Crystal  Space group  System  Method  Remark  Result
Mo$_{3}$TiS$_{2}$Se$_{6}$  P3m1  -1.5% (0001) biaxial strain  GFN1-xTB (tight binding)  doubtful: it relaxed to a cell whose proportions differ from the given one's by over 8%  volume 19.0 Å³ per atom
Nb-Ni-Sn compound NbNiSn  F$\bar{4}$3m  -  TM  -  formation energy -0.23 eV per atom
ordered Ta$_{0.75}$Nb$_{0.25}$Pd$_{2}$  C2/m  -  DFT (r2SCAN)  -  lowest optical phonon at the zone centre (negative if imaginary) 94.31 cm⁻¹
Pd2GeSi  P4mm  -  WC  doubtful  mean Fermi velocity 7.059 10⁵ m/s